DFT results

Within HSE06 on r2SCAN geometries, an In atom (bonded to 6 O at 2.10 to 2.25 Å) in amorphous indium gallium oxide with an atomic In:Ga ratio of 3:1 (sample 5, generated by quenching, no defect introduced) (remark: such values missed their lab check, which had only other elements; a learned potential made the glass) is found to have a ¹¹⁵In NQCC (C_Q) of 120 MHz.
An In atom (bonded to 6 O; 3.35 Å from the defect) at an O vacancy with one H 2.2 Å away (charge -1; as H on metal; the missing O was bonded to 2 In and 1 Zn; the metals nearest to the vacant site are In at 1.6 Å, In at 1.8 Å, Zn at 2.3 Å, In at 3.2 Å and In at 3.3 Å) in amorphous indium zinc oxide with an atomic In:Zn ratio of 1:1 was studied in HSE06 on r2SCAN geometries (remark: such values missed their lab check, which had only other elements; a learned potential made the glass; the structure isn't a minimum in HSE06; it may ionize in a larger cell; metals trap two of the electrons, and in HSE06 such forms are almost never as stable as charge +1), where its ¹¹⁵In NQCC (C_Q) equals -171 MHz.